Calculated properties

When an O atom (bonded to 2 Ga and 1 Zn; 2.91 Å from the defect) at an O vacancy (charge 0; the missing O was bonded to 2 In and 1 Ga; nearest metals Ga at 1.4 Å, In at 1.7 Å, In at 2.3 Å, Ga at 3.3 Å and Zn at 3.8 Å) in low-density a-InGaZnO₄ model with ρ = 4.75 g·cm⁻³ is calculated with LAK on r²SCAN geometries (remark: such values missed their lab check; a learned potential made the glass), the nuclear quadrupole coupling constant C_Q of ¹⁷O is -4.32 MHz.